## surface reaction NH2N_ads → NHN_ads + H_ads on single-crystal Ru(0001)
harmonic transition-state theory on r2SCAN+rVV10//rev-vdW-DF2 results
remark: the same calculation in rev-vdW-DF2 missed its lab check on barriers
log10(k_f/s⁻¹) at 200 °C: 3.4
log10(k_f/s⁻¹) at 300 °C: 5.2
log10(k_f/s⁻¹) at 400 °C: 6.5
log10 k_b (s⁻¹ per site, unit coverages) at 300 °C: 3.5

## TiH2Cl⁻ formation by electron attachment to gas-phase TiH2Cl2 with loss of a neutral chlorine atom
CCSD(T)//ωB97X-D3(BJ) results
remark: not checked against measurements; some of this molecule's thresholds have a large triples correction
thermochemical threshold E_th(0 K): 3.01 eV

## (100)-oriented 180° domain boundary in polar orthorhombic ZrO2, space group Pca2_1, tetragonal pattern retained, half-cell shift of the polar layers, ε_a = 0% and ε_b = -1.5% normal to the polar axis
LDA on r2SCAN+rVV10 geometries results
remark: not checked against measurements; the cell's two walls differ
wall energy: 471 mJ/m²

## gas-phase reaction ZnMe(OiPr) → ZnMe(OH) + propene
transition-state theory on ωB97M(2)//PBE0-D3(BJ) results
remark: not checked against measurements
decadic logarithm of k∞ in s⁻¹ at a temperature of 200 °C: -14.5
decadic logarithm of k∞ in s⁻¹ at a temperature of 300 °C: -9.5
decadic logarithm of k∞ in s⁻¹ at a temperature of 400 °C: -6.0

## wurtzite GaN in P63mc, Ge on Ga's site next to a vacancy of Ga, in its lowest form at each charge
DD-r2SCAN results
remark: not checked against measurements
(2−/−) level relative to the valence band maximum: 2.20 eV
shift per unit pressure of the (-1/-2) defect level measured from the valence band edge, E_T − E_V: 5 meV/GPa
pressure dependence of the (-1/-2) level depth below E_C, d(E_C − E_T)/dP: 33 meV/GPa

## vapor-phase conversion of Ir(CH2CHCH2)(CO)3 and Al(CH3)3 into Ir(CH3)(CO)3 and Al(CH2CHCH2)(CH3)2 by exchange of ligands
ωB97M-V//ωB97X-D3(BJ) results
remark: not checked against measurements; part of the path wasn't followed, so the barrier may be higher; a lower saddle may exist
enthalpy of activation at 298 K (singlet pathway, from separated reactants): 64.7 kJ/mol

## CH3CH(CH3)NCCH2(a) → CH3CH(CH3)N(a) + CH2C(a), NiAl(110), Al/Ni termination
r2SCAN+rVV10//rev-vdW-DF2 results
remark: not checked against measurements
reaction energy with each species adsorbed separately: -0.26 eV

## amorphous In-Ga-Zn oxide (In:Ga:Zn = 3:1:1), H atom (neighbours Ga at 1.63 Å (which has 4 O), In at 2.32 Å (5 O); nearest O at 2.58 and 2.59 Å) at an O vacancy holding one H (charge -1; as H on metal; the missing O was bonded to 3 In and 1 Ga; nearest metals Ga at 1.7 Å, In at 2.4 Å, In at 2.6 Å, In at 2.9 Å and In at 3.4 Å)
DFT-r2SCAN results
remark: such values missed their lab check, which had only other elements; a learned potential made the glass; it may ionize in a larger cell; metals trap two of the electrons, and in HSE06 such forms are almost never as stable as charge +1; includes a lasting rearrangement of the glass
quadrupolar coupling C_Q(²H): 0.057 MHz
η_Q: 0.22

## F-doped amorphous In-Ga-O (one F_O, In:Ga = 3:1), O site, original bond lengths 1.82 Å (Ga), 2.23 Å (In), 2.24 Å (In), Fermi energy at the CBM, relative to ½F2 and ½O2
DD-PBE0 results
remark: a learned potential made the glass; not checked against measurements; one site in one model
defect formation energy, q = +1: -0.77 eV
defect formation energy, q = -1: 1.56 eV

## ZnO, carbon at the oxygen position, charge 0, spin 1, about C1 symmetry, nucleus: Zn with 3 O at 1.96 to 1.98 Å and 1 C at 2.05 Å, 2.05 Å from the atom with the most spin
DFT-HSE06 results
remark: the isotropic part lacks core polarization
zinc-67 hyperfine interaction along the principal axis of weakest coupling: 18.3 MHz
⁶⁷Zn principal hyperfine coupling constant (intermediate in magnitude): 20.1 MHz
⁶⁷Zn A-tensor principal value (largest by magnitude): 34.9 MHz

## aqueous conversion of [Ge(C6H4O7)(OH)2(H2O)]²⁻ (octahedral, singlet, ligand bound by 1 alcohol O and 2 carboxyl O) to [Ge(C6H5O7)(OH)3]²⁻ (octahedral, singlet, ligand bound by 1 alcohol O and 2 carboxyl O, protonated at carboxyl O), balanced by liquid water; ligand, in any protonation state: citrate
r2SCAN-D4/SMD//B3LYP-D4 with no outer waters results
remark: not checked against measurements
ΔG° at 25 °C: -13.9 kJ/mol

## α-cristobalite SiO2(101) surface with 4.9 single silanol groups per nm², C atom (in C6H17HfN2O; bonded to 2 H, N and C; one of 2 alike) of the adsorbed product of the step O-Hf(NEtMe)3* + H2O → O-Hf(NEtMe)2(OH)* + HNEtMe (earlier: Hf(NEtMe)4 binds at O-H and loses NEtMe as HNEtMe), coverage = 0.61/nm2
r2SCAN ΔSCF on r2SCAN+rVV10 geometries results
remark: not checked against measurements; the product may have lower forms
XPS chemical shift of C 1s vs. C bonded to 2 H, N and C in Hf(NEtMe)4(g): -0.25 eV
initial-state part of the C 1s shift (relative to C bonded to 2 H, N and C in gaseous Hf(NEtMe)4): 0.34 eV
final-state (screening) part of the C 1s shift (relative to C bonded to 2 H, N and C in gaseous Hf(NEtMe)4): -0.59 eV

## amorphous In-Ga-Zn-O (In:Ga:Zn = 2:1:1), O atom (bonded to 2 In and 2 Ga; to 2 In and 1 Ga without the defect; 2.19 Å from the defect) at an O vacancy holding two H (charge +2; as one H on metal and a hydroxyl; the missing O was bonded to 2 Ga and 1 Zn; nearest metals Ga at 1.8 Å, Ga at 1.9 Å, Zn at 2.1 Å, Ga at 2.5 Å and Ga at 3.7 Å)
DFT-r2SCAN results
remark: such values missed their lab check; a learned potential made the glass
¹⁷O quadrupole coupling C_Q (eQV_zz/h): 2.92 MHz
η_Q: 0.83

## AlB2-type ZrB2 in P6/mmm
r2SCAN + Boltzmann transport with electron-phonon scattering results
remark: this method missed its lab check
ρ_ph along the a axis at 295 K: 4.70 μΩ·cm
ρ_ph along the c axis at 295 K: 5.76 μΩ·cm
phonon-limited electrical resistivity at 295 K from the direction-averaged conductivity: 5.00 μΩ·cm
phonon-limited electron mean free path at 295 K, calculated as ρλ divided by the phonon-limited resistivity: 45.7 nm

## surface reaction OOH_ads → O2_ads + H_ads on single-crystal Cu(111)
optB88-vdW//rev-vdW-DF2 results
remark: the same calculation in rev-vdW-DF2 missed its lab check
reaction barrier measured from the adsorbed reactant: 1.29 eV

## NbCp(CO)4 adsorbed on Si-terminated NbSi2(10-12)
r2SCAN+rVV10//rev-vdW-DF2 results
remark: the same calculation in rev-vdW-DF2 missed its lab check; some starts fell apart, so it may be short-lived
adsorbate binding energy (negative = attractive): -1.74 eV
E_f (vs. Nb(s), CH4(g), H2O(g), H2(g)): 13.01 eV

## amorphous SiO2 with one OH group to six Si (modelled as Si36O75H6), one CO2 molecule, at one cell's bottleneck, in a ring of 9 Si and 9 O atoms, centred 1.22 Å from the nearest atom of the undisturbed glass, closest contact C to O 2.44 Å
PBE0-D3(BJ) on r2SCAN+rVV10 geometries results
remark: not checked against measurements; the glass is a bond-switching model; a lower path may be missing
gas permeation barrier, taken as the maximum insertion energy along the easiest path through the glass with respect to the free gas: 1.32 eV
percolation barrier for diffusion through the glass, measured from the deepest site: 1.73 eV

## an isolated pair of neutral Rb and Cs atoms, lowest electronic state found, relative to the separate atoms
scalar-relativistic Hartree-Fock results
remark: not checked against measurements
interaction potential at an internuclear distance of 2.4 Å: 4.861 eV
interaction potential at an internuclear distance of 2.6 Å: 3.044 eV
interaction potential at an internuclear distance of 2.8 Å: 1.991 eV
interaction potential at an internuclear distance of 3 Å: 1.363 eV
interaction potential at an internuclear distance of 3.25 Å: 0.888 eV
interaction potential at an internuclear distance of 3.5 Å: 0.590 eV

## an isolated pair of neutral Br and Nb atoms, lowest electronic state found, relative to the separate atoms
scalar-relativistic r2SCAN results
remark: not checked against measurements
interaction potential at an internuclear distance of 2.2 Å: -3.536 eV

## bare amorphous InGaZnO4 substrate, Al atom (in CH3Al; bonded to C, and to 2 O of the surface) of the adsorbed product of the step AlMe2* → AlMe* + Me* (earlier: AlMe3 monomer dissociates at its bond to Me), coverage = 0.86/nm2
r2SCAN ΔSCF on r2SCAN+rVV10 geometries results
remark: its lab check passed, but had no case like this; one small patch, and a learned potential made the glass; its calibration, in a metal, may not carry over; the product may have lower forms
binding energy E_b of the aluminum 2p3/2 level with respect to the vacuum level of the surface without adsorbates (calibrated to one measured line): 79.54 eV

## polar orthorhombic (Pca21) HfO2 with La on 6.25% of the cation sites and Mo on 3.12% of the cation sites, stress-free, one quasi-random Hf29La2MoO64 cell, lowest unconstrained path found for polarization reversal in 32 formula units
r2SCAN+rVV10 results
remark: not checked against measurements
ferroelectric switching barrier: 36.2 meV per formula unit

## alpha-Al2O3, fluorine at the oxygen position, charge 0, spin 1/2, about C2 symmetry, nucleus: Al with 6 O at 1.82 to 1.99 Å, 2.76 Å from the atom with the most spin, mean of 2 alike
DFT-HSE06 results
remark: this charge is never the stable one; the isotropic part lacks core polarization
smallest-magnitude principal value of the ²⁷Al hyperfine tensor: 35.3 MHz
principal ²⁷Al hyperfine coupling of second-largest magnitude: 35.7 MHz
aluminum-27 A-tensor principal value with the largest magnitude: 39.7 MHz

## extra Ca atom in OSG (SiCOH) with a methyl group on every Si, electron chemical potential at midgap
PBEsol on r2SCAN geometries results
remark: not checked against measurements; the glass is a bond-switching model
energetically favored charge state: 2 e

## ordered Ge0.25Si0.75 in P-4m2, cadmium at the silicon position, ordered alloy, 2g site coordinated by 2 Si and 2 Ge, mean distance 2.38 Å
DFT-HSE06 results
remark: a further charge may be stable; this method missed its lab check
max. stable charge state q: 0.00 e

## one Mo atom on free-standing monolayer h-BN with a four-atom hole (one N and its three neighbours) whose 6 rim atoms each carry one H
r2SCAN+rVV10 results
remark: not checked against measurements; assumes that the spin changes freely
through-plane migration barrier across the sheet from the landing site: 1.90 eV

## reaction AlH2F(a) → AlHF(a) + H(a) on Al-terminated γ-TiAl(110)
harmonic transition-state theory on r2SCAN+rVV10//rev-vdW-DF2 results
remark: the same calculation in rev-vdW-DF2 missed its lab check on barriers; the slab's lower magnetic state isn't used
log10 k_b (s⁻¹ per site, unit coverages) at 300 °C: 8.6
log10 of the reaction probability per incident gas molecule at 300 °C: 0.0

## α-AlF3(11-20), reaction Al(acac)2* + F* → Al vacancy + AlF(acac)2(g) at a top Al atom (originally bonded to 5 F), 1.39 nm² cell
RPBE//r2SCAN+rVV10 results
remark: not checked against measurements; a state may be metastable
E_des of the etch product: 1.47 eV

## clean TiN (100) facet, reaction [C4H9O3P]H* + RuCp2 → [C4H9O3P]Ru(C5H5)* + CpH (RuCp2 = bis(cyclopentadienyl)ruthenium) at a full inhibitor layer of butylphosphonic acid (bound by BuPO3H2 → PC4H10O3* + ½ H2; 5.6 per nm²), A = 1.78 nm², P = 10 Pa
transition-state theory on r2SCAN+rVV10 results
remark: not checked against measurements; from a constrained structure, not a true saddle; its electronic state is in doubt; with estimated vibrations
Arrhenius activation energy for reaction from the adsorbed state (250 °C): 8.93 eV
log10 A (s⁻¹), reaction from the adsorbed state, 250 °C: 12.8
decadic logarithm of the rate coefficient in s⁻¹ for reaction out of the adsorbed state at 250 °C: -73.3

## MoO adsorbed on tetragonal MoSi2(110) with mixed Mo/Si termination
optB88-vdW//rev-vdW-DF2 results
remark: the same calculation in rev-vdW-DF2 missed its lab check
formation energy relative to Mo(s), H2O(g) and H2(g): 0.54 eV

## HfO2 in non-crystalline form, reaction Hf-O + H2 → Hf-H + H-O of one molecule with one Hf-O bond, single 2.35 Å bond picked for low TS energy, attacked Hf 6-fold coordinated by O, leaving O 3-fold coordinated by Hf with its other bonds at 101° and 139° to this one
r2SCAN on r2SCAN+rVV10 geometries results
remark: barely checked against measurements; a learned potential made the glass; probably about 0.2 eV too low, to judge by coupled cluster on molecules; the search is unsure in glasses with a metal
barrier height ΔE‡ relative to the infinitely separated molecule and glass: 0.92 eV
activation energy E_a from the lowest-energy pre-reaction state at the bond: 0.34 eV

## self-trapped holes (a peroxide at charge +2) in amorphous In-Ga-Zn oxide (In:Ga:Zn = 1:1:2), on atoms within a few Å of an O site at the top of the valence band, originally bonded to Zn at 1.82 Å, Zn at 1.91 Å, In at 2.14 Å
HISS results
remark: a learned potential made the glass; not checked against measurements, and a related check on crystals missed; a single hole may be bound too weakly; one site in one model; its electronic state is unsure
effective U parameter (correlation energy): -1.45 eV

## ordered In0.75Al0.25As in P-43m, copper in an interstitial position, ordered compound, μ_i set to the pure elements
DFT-HSE06 results
remark: a lower state may be missing; not checked against measurements
formation energy (E_F = E_g/2): 0.66 eV
lowest-formation-energy charge state at midgap: 1 e
defect formation energy of the +1 charge state for E_F at the valence band edge: 0.14 eV